{"compound": "bare Cu(111)", "system": "2,2,6,6-tetramethyl-3,5-heptanedione (enol) adsorbed, 1.48 nm² cell", "method": "r2SCAN+rVV10", "shortest distance from the molecule's O to the surface's Cu [Å]": 2.36, "net Bader charge of the adsorbed molecule [e]": -0.08}